Calculated properties

formula  symmetry  method  remark  ΔE (vs. P2 phase) [meV per atom]
NiPt  R-3m  LAK  doubtful: it includes the strain energy of another functional's geometry  -29.32
SnGe  F-43m  SevenNet-l3i5 (machine-learned potential)  -  -141.1